- AlAs(111) (F$\bar{4}$3m), step-cut slab, t = 19.7 Å, 2D cell parameters 8.03 Å, 8.03 Å and 60°: r²SCAN (remark: may depend on the slab's thickness; may be a surface state) ionization potential, lower of its 2 distinct values 4.70 eV, ionization potential, higher of its 2 distinct values 4.87 eV
- SrTiO$_3$(110) (Pm$\bar{3}$m), cubic perovskite structure, 16.6 Å slab, with a stepped cut in a cell of 5.52 × 7.81 Å: r²SCAN (remark: in r2SCAN the structure is unstable, or nearly so, even before it's strained; may depend on the slab's thickness; may be a surface state) energy to raise an electron from the highest filled state to the vacuum level 6.45 eV
- LiF(111) (Fm$\bar{3}$m), step-cut slab, t = 16.1 Å, 2D cell parameters 5.64 Å, 5.64 Å and 60°: r²SCAN (remark: a lower structure may be missing; may depend on the slab's thickness; may be a surface state) ionization potential, lower of its 2 distinct values 6.86 eV, ionization potential, higher of its 2 distinct values 8.72 eV